According to ωB97M-V/SMD//B3LYP-D4, the aqueous cleavage of the Si-N bond of Si(NH2)2F-NHSiH3 (a cluster model of silicon nitride) by water (helped by HF) (3 further explicit waters, etchant at 1 mol/L, an alternative to the lowest path found, associative path) (remark: this method missed its lab check; ωB97M-V's Si-N barriers are far below those from measured etch rates) has a Δ‡G at 25 °C (greatest increase from the reactants or any preceding local minimum) of 32.2 kJ mol⁻¹.

According to ωB97M-V/SMD//B3LYP-D4, F⁻-mediated splitting of GeH(SiH3)2-SiH3 (SiGe model cluster) at its Ge–Si bond under aqueous conditions (3 further explicit waters, etchant at 1 mol/L, direct path with no adduct) (remark: this method missed its lab check; ωB97M-V's barriers for Ge and SiGe are far above those from measured etch rates) has a Δ‡G at 25 °C (greatest increase from the reactants or any preceding local minimum) of 173.5 kJ mol⁻¹, a log10(k_Eyring/s⁻¹) per bond at 25 °C with 1 mol/L etchant of -17.6 and a decimal logarithm of the second-order Eyring rate coefficient per bond in dm³ mol⁻¹ s⁻¹ at 25 °C and infinite dilution of -17.6.

According to r2SCAN-D4/SMD//B3LYP-D4, F⁻-mediated splitting of Si(OH)3-NHSi(CH3)3 (SiCN model cluster) at its Si–N bond under aqueous conditions (3 further explicit waters, etchant at 1 mol/L, an alternative to the lowest path found, associative path) (remark: this method missed its lab check; ωB97M-V's Si-N barriers are far below those from measured etch rates) has a Δ‡G at 25 °C (greatest increase from the reactants or any preceding local minimum) of 71.2 kJ mol⁻¹.

According to ωB97M-V/C-PCM//B3LYP-D4, the oxidation of the Si–Ge linkage in the SiGe model compound SiH2(GeH3)–GeH3 with AcOOH in H2O (3 further explicit waters, etchant at 1 mol/L, one-step oxidation) (remark: this method missed its lab check; ωB97M-V's barriers for Ge and SiGe are far above those from measured etch rates) has a Δ‡G at 25 °C (greatest increase from the reactants or any preceding local minimum) of 136.0 kJ mol⁻¹ and a log10(k_Eyring/s⁻¹) per bond at 25 °C with 1 mol/L etchant of -11.0.

At the DLPNO-CCSD(T)/CBS//B3LYP-D4 plus ωB97M-V/SMD solvation level, the aqueous cleavage of the Ga-P bond of Ga(OH)2(H2O)-PH2 (a cluster model of GaP) by HF (no further explicit waters, etchant at 1 mol/L, a path on which the metal first binds the new group) (remark: this method missed its lab check; the metal has fewer neighbors than in many solids, so may react far more easily than its film; the metal may hold too few waters; ωB97M-V's barriers on metals are below measured ones) shows a Δ‡G at 25 °C (greatest increase from the reactants or any preceding local minimum) of 82.7 kJ mol⁻¹ and a log10(k_Eyring/s⁻¹) per bond at 25 °C with 1 mol/L etchant of -1.7.

According to ωB97M-V/C-PCM//B3LYP-D4, the aqueous-phase reaction of HF, aided by H3O⁺, with the silicon nitride model compound Si(NH2)2(OH)-NH2 to break the Si–N bond (3 further explicit waters, etchant at 1 mol/L, its parts already together, associative path) (remark: this method missed its lab check; another path, with a much lower barrier, may be taken instead; ωB97M-V's Si-N barriers are far below those from measured etch rates) has a Δ‡G at 25 °C (greatest increase from the reactants or any preceding local minimum) of 43.3 kJ mol⁻¹ and a base-10 logarithm of the per-bond Eyring rate in s⁻¹ at 25 °C and a pre-associated etchant concentration of 1 mol L⁻¹ of 5.2.

According to DLPNO-CCSD(T)/CBS//B3LYP-D4 plus ωB97M-V/SMD solvation, HF2⁻-induced Si–C bond scission in SiF3–CH3 (low-k OSG cluster model) in aqueous solution (2 further explicit waters, etchant at 1 mol/L, associative path) (remark: this method missed its lab check) has a Δ‡G at 25 °C (greatest increase from the reactants or any preceding local minimum) of 127.5 kJ mol⁻¹ and a log10(k_Eyring/s⁻¹) per bond at 25 °C with 1 mol/L etchant of -9.5.

According to PBE0-D3(BJ)/SMD//B3LYP-D4, the aqueous-phase reaction of F⁻ with Si(SiH3)2(OH)-SiH3 (Si cluster model) that breaks the Si-Si bond (no further explicit waters, etchant at 1 mol/L, associative path) (remark: this method missed its lab check; with so few waters the separated reactants lie too high, so the etchant seems too reactive) has a Δ‡G at 25 °C (greatest increase from the reactants or any preceding local minimum) of 33.3 kJ mol⁻¹ and a log10(k_Eyring/s⁻¹) per bond at 25 °C with 1 mol/L etchant of 7.0.

At the DLPNO-CCSD(T)/CBS//B3LYP-D4 plus ωB97M-V/SMD solvation level, aqueous acid attack by H3O⁺ on cluster-modeled SiO2 (Si(OH)2F-OSi(OH)3) with hydrolytic Si-O bond rupture (3 further explicit waters, etchant at 1 mol/L, associative path) (remark: this method missed its lab check; probably too high, as the hydronium must stay beside the bond) shows a Δ‡G at 25 °C (greatest increase from the reactants or any preceding local minimum) of 91.0 kJ mol⁻¹ and a log10(k_Eyring/s⁻¹) per bond at 25 °C with 1 mol/L etchant of -3.2.

At the LC-ωPBE-D3(BJ)/SMD//B3LYP-D4 level, Hf–O bond cleavage in Hf(OH)2F-OHf(OH)3 (a cluster model of HfO2) by H2O2 in aqueous solution with the reagent's O–O bond left intact (3 further explicit waters, etchant at 1 mol/L, a path on which the metal first binds the new group) (remark: this method missed its lab check; the metal has fewer neighbors than in many solids, so may react far more easily than its film; the metal may hold too few waters; ωB97M-V's barriers on metals are below measured ones; forms with a further bridge, which can be much lower, were left out) shows a Δ‡G at 25 °C (greatest increase from the reactants or any preceding local minimum) of 56.8 kJ mol⁻¹ and a log10(k_Eyring/s⁻¹) per bond at 25 °C with 1 mol/L etchant of 2.8.

According to r2SCAN-D4/SMD//B3LYP-D4, the Si–O bond-breaking reaction in aqueous OH⁻ etching of strained SiO2, modeled at SiF2-O in the ring cluster SiF2O(SiH2O) (3 further explicit waters, etchant at 1 mol/L, associative path) (remark: this method missed its lab check; rough, as its top isn't a saddle) has a Δ‡G at 25 °C (greatest increase from the reactants or any preceding local minimum) of 33.0 kJ mol⁻¹ and a log10(k_Eyring/s⁻¹) per bond at 25 °C with 1 mol/L etchant of 7.0.

At the ωB97M-V/C-PCM//B3LYP-D4 level, the aqueous oxidation of the Si-H bond of Si(GeH3)(SiH3)(OH)-H (a cluster model of SiGe) by H2O2 (3 further explicit waters, etchant at 1 mol/L, a second alternative to the lowest path found, one-step oxidation) (remark: this method missed its lab check; probably too high, as this functional overestimates saddles with a long O-O bond) shows a Δ‡G at 25 °C (greatest increase from the reactants or any preceding local minimum) of 165.2 kJ mol⁻¹.

According to PBE0-D3(BJ)/SMD//B3LYP-D4, the aqueous cleavage of the Ge-O bond of Ge(OH)3-OGeH3 (a cluster model of GeO2) by acid hydrolysis with H3O⁺ (3 further explicit waters, etchant at 1 mol/L, associative path) (remark: this method missed its lab check; probably too high, as the hydronium must stay beside the bond) has a Δ‡G at 25 °C (greatest increase from the reactants or any preceding local minimum) of 52.5 kJ mol⁻¹ and a log10(k_Eyring/s⁻¹) per bond at 25 °C with 1 mol/L etchant of 3.6.

According to LC-ωPBE-D3(BJ)/SMD//B3LYP-D4, Si–O bond cleavage in the low-k organosilicate cluster model Si(CH3)(OH)2–OSiH3 by OH⁻ with N(CH3)4⁺ in aqueous solution (3 further explicit waters, etchant at 1 mol/L, its parts already together, associative path) (remark: this method missed its lab check) has a Δ‡G at 25 °C (greatest increase from the reactants or any preceding local minimum) of 66.4 kJ mol⁻¹ and a base-10 logarithm of the per-bond Eyring rate in s⁻¹ at 25 °C and a pre-associated etchant concentration of 1 mol L⁻¹ of 1.2.

According to ωB97M-V/C-PCM//B3LYP-D4, the aqueous cleavage of the Si-C bond of Si(CH3)2(OH)-CH3 (a cluster model of a low-k organosilicate) by HF2⁻ (3 further explicit waters, etchant at 1 mol/L, direct path with no adduct) (remark: this method missed its lab check; B3LYP-D4 and ωB97M-V disagree, so the saddle may be misplaced) has a Δ‡G at 25 °C (greatest increase from the reactants or any preceding local minimum) of 168.7 kJ mol⁻¹ and a log10(k_Eyring/s⁻¹) per bond at 25 °C with 1 mol/L etchant of -16.8.

At the LC-ωPBE-D3(BJ)/SMD//B3LYP-D4 level, the aqueous oxidation of the In-N bond of In(OH)2(H2O)-NH2 (a cluster model of InN) by Br2 (3 further explicit waters, etchant at 1 mol/L, multistep oxidation) (remark: this method missed its lab check; rough, as its top isn't a saddle; the metal has fewer neighbors than in many solids, so may react far more easily than its film; the metal may hold too few waters; ωB97M-V's barriers on metals are below measured ones) shows a Δ‡G at 25 °C (greatest increase from the reactants or any preceding local minimum) of 69.8 kJ mol⁻¹ and a log10(k_Eyring/s⁻¹) per bond at 25 °C with 1 mol/L etchant of 0.6.

According to LC-ωPBE-D3(BJ)/SMD//B3LYP-D4, silicon–carbon bond scission by the HF2⁻ ion in water for SiC or SiCO modeled as the cluster Si(OH)3-CH2SiH3 (2 further explicit waters, etchant at 1 mol/L, an alternative to the lowest path found, dissociative path) (remark: this method missed its lab check) has a Δ‡G at 25 °C (greatest increase from the reactants or any preceding local minimum) of 175.7 kJ mol⁻¹.

At the ωB97M-V/SMD//B3LYP-D4 level, the aqueous oxidation of the Si-Si bond of SiH3-SiH3 (a cluster model of silicon) by HO2⁻ (3 further explicit waters, etchant at 1 mol/L, multistep oxidation) (remark: this method missed its lab check) shows a Δ‡G at 25 °C (greatest increase from the reactants or any preceding local minimum) of 50.9 kJ mol⁻¹, a log10(k_Eyring/s⁻¹) per bond at 25 °C with 1 mol/L etchant of 3.9 and a decimal logarithm of the second-order Eyring rate coefficient per bond in dm³ mol⁻¹ s⁻¹ at 25 °C and infinite dilution of 3.9.

According to PBE0-D3(BJ)/SMD//B3LYP-D4, the aqueous cleavage of the Si-O bond of Si(OSiH3)F2-OSiH3 (a cluster model of SiO2) by water (helped by acetic acid) (3 further explicit waters, etchant at 1 mol/L, associative path) (remark: this method missed its lab check) has a Δ‡G at 25 °C (greatest increase from the reactants or any preceding local minimum) of 50.1 kJ mol⁻¹ and a log10(k_Eyring/s⁻¹) per bond at 25 °C with 1 mol/L etchant of 4.0.

At the ωB97M-V/SMD//B3LYP-D4 level, the breaking of the Si-O bond in SiF3-OB(OH)3⁻ (a model cluster for borosilicate glass) by OH⁻ in aqueous solution (3 further explicit waters, etchant at 1 mol/L, associative path) (remark: this method missed its lab check; continuum solvation is poor at so high a charge) shows a Δ‡G at 25 °C (greatest increase from the reactants or any preceding local minimum) of 61.6 kJ mol⁻¹ and a log10(k_Eyring/s⁻¹) per bond at 25 °C with 1 mol/L etchant of 2.0.

According to ωB97M-V/SMD//B3LYP-D4, the aqueous-phase reaction in which HO2⁻ oxidizes the Ge-Ge bond of the germanium model cluster Ge(GeH3)2(OH)-GeH3 (3 further explicit waters, etchant at 1 mol/L, an alternative to the lowest path found, multistep oxidation) (remark: this method missed its lab check; rough, as a constrained structure stands in for a saddle; ωB97M-V's barriers for Ge and SiGe are far above those from measured etch rates) has a Δ‡G at 25 °C (greatest increase from the reactants or any preceding local minimum) of 82.8 kJ mol⁻¹.

At the ωB97M-V/C-PCM//B3LYP-D4 level, the aqueous cleavage of the Si-C bond of Si(NH2)3-CH2SiH3 (a cluster model of SiCN) by HF2⁻ (3 further explicit waters, etchant at 1 mol/L, associative path) (remark: this method missed its lab check; probably overstates the barrier, as another protonated group would leave first) shows a ΔG‡ at 25 °C (maximum rise in G from the reactants or any prior on- or off-path minimum) of 119.8 kJ mol⁻¹ and a log10(k_Eyring/s⁻¹) per bond at 25 °C with 1 mol/L etchant of -8.2.

According to r2SCAN-D4/SMD//B3LYP-D4, Si-N cleavage in SiH3-NHSiH3 (cluster model of H-rich nitride or polysilazane, water as reactant and solvent) (3 further explicit waters, in pure water, an alternative to the lowest path found, associative path) (remark: this method missed its lab check; ωB97M-V's Si-N barriers are far below those from measured etch rates) has a Δ‡G at 25 °C (greatest increase from the reactants or any preceding local minimum) of 93.8 kJ mol⁻¹.

At the ωB97M-V/SMD//B3LYP-D4 level, Si–H oxidation in Si(GeH3)(SiH3)(OH)–H (SiGe model cluster) by HO2⁻(aq) (3 further explicit waters, etchant at 1 mol/L, multistep oxidation) (remark: this method missed its lab check) shows a Δ‡G at 25 °C (greatest increase from the reactants or any preceding local minimum) of 63.8 kJ mol⁻¹, a log10(k_Eyring/s⁻¹) per bond at 25 °C with 1 mol/L etchant of 1.6 and a decimal logarithm of the second-order Eyring rate coefficient per bond in dm³ mol⁻¹ s⁻¹ at 25 °C and infinite dilution of 3.8.

According to LC-ωPBE-D3(BJ)/SMD//B3LYP-D4, H2O2-mediated oxidation of the Si–Si bond of SiH(GeH3)(SiH3)-SiH3 (a molecular model of SiGe) in water (3 further explicit waters, etchant at 1 mol/L, an alternative to the lowest path found, one-step oxidation) (remark: this method missed its lab check) has a Δ‡G at 25 °C (greatest increase from the reactants or any preceding local minimum) of 164.3 kJ mol⁻¹.

According to ωB97M-V/C-PCM//B3LYP-D4, aqueous-phase Si–O bond scission in the SiO2 model cluster Si(OH)3-OSi(OH)3 by H2O with the assistance of H2PO4⁻ (3 further explicit waters, etchant at 1 mol/L, associative path) (remark: this method missed its lab check) has a Δ‡G at 25 °C (greatest increase from the reactants or any preceding local minimum) of 69.9 kJ mol⁻¹ and a log10(k_Eyring/s⁻¹) per bond at 25 °C with 1 mol/L etchant of 0.5.

At the r2SCAN-D4/SMD//B3LYP-D4 level, aqueous-phase silicon–nitrogen bond hydrolysis assisted by NH3 in silicon nitride modeled as the SiF3-N(SiH3)2 cluster (3 further explicit waters, etchant at 1 mol/L, an alternative to the lowest path found, associative path) (remark: this method missed its lab check; ωB97M-V's Si-N barriers are far below those from measured etch rates) shows a Δ‡G at 25 °C (greatest increase from the reactants or any preceding local minimum) of 45.9 kJ mol⁻¹.

According to ωB97M-V/SMD//B3LYP-D4, the aqueous cleavage of the Si-O bond of Si(OH)-O at a corner of the cage Si4O6, whose other corners bear H (a cluster model of SiO2) by acid hydrolysis with H3O⁺ (3 further explicit waters, etchant at 1 mol/L, associative path) (remark: this method missed its lab check; probably too high, as the hydronium must stay beside the bond) has a Δ‡G at 25 °C (greatest increase from the reactants or any preceding local minimum) of 67.9 kJ mol⁻¹, a log10(k_Eyring/s⁻¹) per bond at 25 °C with 1 mol/L etchant of 0.9 and a decimal logarithm of the second-order Eyring rate coefficient per bond in dm³ mol⁻¹ s⁻¹ at 25 °C and infinite dilution of 0.9.

According to ωB97M-V/C-PCM//B3LYP-D4, the aqueous cleavage of the Si-C bond of Si(CH2SiH3)(OH)2-CH2SiH3 (a cluster model of SiC or SiCO) by water (helped by H2PO4⁻) (3 further explicit waters, etchant at 1 mol/L, an alternative to the lowest path found, direct path with no adduct) (remark: this method missed its lab check) has a Δ‡G at 25 °C (greatest increase from the reactants or any preceding local minimum) of 169.1 kJ mol⁻¹.

At the LC-ωPBE-D3(BJ)/SMD//B3LYP-D4 level, phosphorus–oxygen bond rupture in a cluster model of P2O5–SiO2 glass, PO(OH)2-OSi(OH)3, on reaction with the OH⁻ anion in aqueous media (3 further explicit waters, etchant at 1 mol/L, an alternative to the lowest path found, dissociative path) (remark: this method missed its lab check; rough, as a constrained structure stands in for a saddle) shows a Δ‡G at 25 °C (greatest increase from the reactants or any preceding local minimum) of 149.6 kJ mol⁻¹.

At the PBE0-D3(BJ)/SMD//B3LYP-D4 level, the aqueous cleavage of the Si-O bond of SiF-O at a corner of the cage Si4O6, whose other corners bear H (a cluster model of SiO2) by H3PO4 (3 further explicit waters, etchant at 1 mol/L, associative path) (remark: this method missed its lab check) shows a Δ‡G at 25 °C (greatest increase from the reactants or any preceding local minimum) of 37.5 kJ mol⁻¹ and a log10(k_Eyring/s⁻¹) per bond at 25 °C with 1 mol/L etchant of 6.2.

According to PBE0-D3(BJ)/SMD//B3LYP-D4, aqueous-phase acidic hydrolysis of the silicon–nitrogen bond by H3O⁺ in silicon nitride modeled as the Si(NHSiH3)(OH)2-NHSiH3 cluster (3 further explicit waters, etchant at 1 mol/L, an alternative to the lowest path found, associative path) (remark: this method missed its lab check; ωB97M-V's Si-N barriers are far below those from measured etch rates) has a Δ‡G at 25 °C (greatest increase from the reactants or any preceding local minimum) of 48.6 kJ mol⁻¹.